When Fe2Pd2Ni3Pt3 (space group P1) is calculated with DFT (r2SCAN), the density is 13.49 g/cm³, the mean distance to the nearest neighbour is 2.575 Å, the lattice constant a is 4.611 Å, the lattice constant b is 5.318 Å, the lattice constant c is 5.964 Å and the mean distance from Ni to its 12 nearest neighbours is 2.654 Å.
When Pu4O4ICl3 (space group I4mm) is calculated with DFT (PBEsol), the density is 8.928 g/cm³, the mean distance to the nearest neighbour is 2.551 Å, the lattice constant a is 5.467 Å, the lattice constant c is 15.85 Å, the mean distance from Cl to its 18 nearest neighbours is 3.538 Å and the mean distance from I to its 18 nearest neighbours is 3.638 Å.
We ran DFT (r2SCAN) on In4Ag2AsPTe4 (space group C222) and found that its density is 5.665 g/cm³, its mean distance to the nearest neighbour is 2.691 Å, its lattice constant a is 6.248 Å, its lattice constant b is 19.39 Å, its lattice constant c is 6.248 Å and its mean distance from As to its 4 nearest neighbours is 2.671 Å.
When Ga4WMoSb2O16 (space group Immm) is calculated with DFT (r2SCAN), the density is 6.793 g/cm³, the lattice constant a is 6.412 Å, the lattice constant b is 6.549 Å and the lattice constant c is 12.32 Å.
We ran DFT (r2SCAN) on ilmenite FeTiO3 (space group R-3) and found that its density is 4.893 g/cm³, its mean distance to the nearest neighbour is 1.935 Å, its lattice constant a is 5.088 Å, its lattice constant c is 13.78 Å and its mean distance from Fe to its 6 nearest neighbours is 2.094 Å. Measurements on it find a density of 4.7 g/cm³ (ilmenite) and a = 5.093, c = 14.055 Å (ilmenite, 298 K, X-ray diffraction).
When Rh2CoNb3 (space group C2/m) is calculated with DFT (r2SCAN), the density is 9.934 g/cm³, the mean distance to the nearest neighbour is 2.693 Å, the lattice constant a is 9.600 Å, the lattice constant b is 5.597 Å, the lattice constant c is 7.394 Å and the β of the conventional cell is 113.9 °.
We ran DFT (r2SCAN) on Mo5B2As (space group I4/mcm) and found that its density is 9.327 g/cm³, its mean distance to the nearest neighbour is 2.305 Å, its lattice constant a is 6.052 Å, its lattice constant c is 11.20 Å and its mean distance from As to its 10 nearest neighbours is 2.640 Å.
When In2AlGa3P4As2 (space group C2) is calculated with hybrid DFT (HSE06), the density is 4.467 g/cm³, the mean distance to the nearest neighbour is 2.428 Å, the lattice constant a is 5.667 Å, the lattice constant b is 17.12 Å, the lattice constant c is 5.667 Å and the β of the conventional cell is 90.18 °.
We ran DFT (r2SCAN) on BiInScO2 (space group I4mm) and found that its density is 7.267 g/cm³, its mean distance to the nearest neighbour is 2.345 Å, its mean distance from Sc to its 4 nearest neighbours is 2.052 Å and its mean distance from In to its 4 nearest neighbours is 2.220 Å.
We ran hybrid DFT (HSE06) on GaAl3In2N6 (space group Pm) and found that its density is 5.331 g/cm³, its mean distance to the nearest neighbour is 1.930 Å, its lattice constant a is 4.542 Å, its lattice constant b is 3.231 Å, its lattice constant c is 9.855 Å and its β of the conventional cell is 90.03 °.
We ran DFT (r2SCAN) on BiNbTiZr5 (space group Amm2) and found that its density is 7.634 g/cm³, its mean distance to the nearest neighbour is 2.940 Å, its lattice constant a is 4.679 Å, its lattice constant b is 7.490 Å, its lattice constant c is 10.00 Å and its mean distance from Ti to its 10 nearest neighbours is 3.038 Å.
When Co3RhPt2Al8 (space group Cm) is calculated with DFT (r2SCAN), the density is 7.621 g/cm³, the mean distance to the nearest neighbour is 2.435 Å, the lattice constant a is 13.39 Å, the lattice constant b is 4.107 Å, the lattice constant c is 7.130 Å and the β of the conventional cell is 100.2 °.
We ran DFT (r2SCAN) on SnPb5O8 (space group P2/m) and found that its density is 9.231 g/cm³, its mean distance to the nearest neighbour is 2.194 Å, its lattice constant a is 6.908 Å, its lattice constant b is 3.380 Å, its lattice constant c is 9.882 Å and its β of the conventional cell is 90.65 °.
We ran DFT (r2SCAN) on Sn2Ca2Se3S (space group I4/mmm) and found that its density is 4.655 g/cm³, its mean distance to the nearest neighbour is 2.942 Å, its lattice constant a is 5.937 Å, its lattice constant c is 11.87 Å, its mean distance from S to its 6 nearest neighbours is 2.945 Å and its mean distance from Se to its 6 nearest neighbours is 2.976 Å.
We ran DFT (PBEsol) on Pd6Cu3AgSb2 (space group Cm) and found that its density is 10.94 g/cm³, its mean distance to the nearest neighbour is 2.659 Å, its lattice constant a is 8.054 Å, its lattice constant b is 7.578 Å, its lattice constant c is 6.207 Å and its β of the conventional cell is 108.8 °.
When W2Co3CuNi2 (space group C2) is calculated with DFT (r2SCAN), the density is 12.78 g/cm³, the mean distance to the nearest neighbour is 2.349 Å, the lattice constant a is 6.230 Å, the lattice constant b is 6.702 Å, the lattice constant c is 4.553 Å and the β of the conventional cell is 97.46 °.
When Au8Ti (space group I4/mmm) is calculated with DFT (r2SCAN), the density is 17.23 g/cm³, the mean distance to the nearest neighbour is 2.844 Å, the lattice constant a is 8.892 Å, the lattice constant c is 3.959 Å and the mean distance from Au to its 12 nearest neighbours is 2.917 Å.
We ran DFT (r2SCAN) on Ru6TiHfC (space group F-43m) and found that its density is 11.41 g/cm³, its mean distance to the nearest neighbour is 2.205 Å, its lattice constant a is 7.894 Å, its mean distance from Hf to its 12 nearest neighbours is 2.792 Å and its mean distance from Ti to its 12 nearest neighbours is 2.792 Å.
When Pb2FeNbO6 (space group Fm-3m) is calculated with hybrid DFT (HSE06), the density is 8.619 g/cm³, the mean distance to the nearest neighbour is 2.148 Å, the lattice constant a is 7.979 Å and the mean distance from Pb to its 12 nearest neighbours is 2.821 Å. In experiments on PbNb0.5Fe0.5O3 (alloy, rhombohedral perovskite, R3m), the density is 8.47 g/cm³ (ceramic, 298 K, X-ray density, X-ray diffraction).
When PdNiBaP4 (space group I-4m2) is calculated with DFT (r2SCAN), the density is 5.412 g/cm³, the mean distance to the nearest neighbour is 2.399 Å, the mean distance from Pd to its 4 nearest neighbours is 2.346 Å and the mean distance from Ni to its 4 nearest neighbours is 2.240 Å.
When ordered Be2Hf0.25Zr0.75 (space group Fmmm) is calculated with DFT (r2SCAN), the density is 5.375 g/cm³, the mean distance to the nearest neighbour is 2.364 Å, the lattice constant a is 6.459 Å, the lattice constant b is 7.612 Å, the lattice constant c is 13.18 Å and the mean distance from Hf to its 12 nearest neighbours is 2.717 Å.
We ran DFT (r2SCAN) on Pt2IrCoSi2 (space group P-4m2) and found that its density is 14.05 g/cm³, its mean distance to the nearest neighbour is 2.327 Å, its mean distance from Co to its 12 nearest neighbours is 2.631 Å and its mean distance from Ir to its 12 nearest neighbours is 2.631 Å.
When V6GeAs (space group Pm-3) is calculated with DFT (r2SCAN), the density is 7.129 g/cm³, the mean distance to the nearest neighbour is 2.421 Å, the mean distance from Ge to its 12 nearest neighbours is 2.646 Å and the mean distance from As to its 12 nearest neighbours is 2.638 Å.
We ran DFT (r2SCAN) on Pd2Rb3CsH8 (space group P-4) and found that its density is 3.303 g/cm³, its mean distance to the nearest neighbour is 2.036 Å, its lattice constant a is 5.959 Å, its lattice constant c is 8.640 Å, its mean distance from Cs to its 8 nearest neighbours is 3.100 Å and its mean distance from Rb to its 8 nearest neighbours is 3.018 Å.